Calculated properties

Crystal  Space group  System  Theory  net magnetic moment μ [μ_B/atom]  observed
Sc4Co2PdZn  No. 166  spins antiparallel between neighbouring (0001) planes  vdW-DF2  0.00  -
Hf3Co3Cu4  No. 156  -  PBEsol  0.51  -
FeCu3  No. 139  -  r2SCAN+rVV10  0.78  -
Fe3Pt4Si  No. 139  -  LDA  1.18  -
BiFeO3  No. 99  ε_[110] = -1.2%, uniaxial  B3PW91  0.00  BiFeO3 (perovskite): saturation moment per atom 0.01 μB (in a saturating field, 5 K, weak ferromagnetism of canted antiferromagnet, epitaxial film, SQUID magnetometry)
CaFe2Si2  No. 139  ε_[001] = -3%, uniaxial  LDA  0.00  -
Fe5Sn  P4/mmm  -  LDA (VWN)  1.95  -
KMnBiCl6  P312  spins alternating (0001) planes  BEEF-vdW  0.00  -
FeZn6  Fm-3m  spins ferromagnetic  MS2  0.19  -
Co3Ni  No. 139  ε_[110] = -1%, uniaxial  r²SCAN  1.53  -
URuGa5  No. 123  -  SOGGA  0.00  -
SrFeAlSe4  No. 125  external pressure of 3 GPa  PBEsol  0.65  -
beta-O  No. 166  biaxially strained by +1% in the (0001) plane  TM  1.00  -
Pd2CoSn  No. 216  -  SCAN  0.49  -
HfMnRhCo  No. 216  -  r2SCAN+SOC  1.27  -
FeCo8  No. 139  -  r²SCAN  1.91  -
LaErCu2Si2  No. 164  -  r2SCAN+SOC  0.49  -
Mn2Ge  No. 194  +2.25% (0001) biaxial strain, out-of-plane dimension fixed  MS2  1.26  -
Fe3Co2Ni7  No. 5  biaxially strained by +2% in the (001) plane  LDA  1.26  -
MnFe2Pd2Ni7  No. 25  -  r²SCAN  1.30  -
FeCu2Au  No. 166  -  PBEsol+SOC  0.67  -
V2Al  No. 140  -  LDA  0.00  -
Mn2Pt5Co  No. 156  biaxially strained by +3% in the (0001) plane  MS0  1.32  -
Ta2Mn3Al  No. 123  biaxially strained by -3.6% in the (110) plane  HSE06  0.32  -